Simulation summary

Formula, Symmetry, Method, Result, measured
KBiPb2O6, I-42m, PBEsol, mean electron mass 2.41 m_e, -
dimagnesium silicate, P63mc, RPBE, calculated smallest direct gap 2.957 eV, "Mg2SiO4 (forsterite, Pnma): band gap 8.4 eV (single crystal)"
FeCoPdAu, Pmmm, SevenNet-l3i5 (machine-learned potential), volume 14.2 Å³/atom, -
TiPtSi, F-43m, r2SCAN, calculated band gap 1.09 eV, -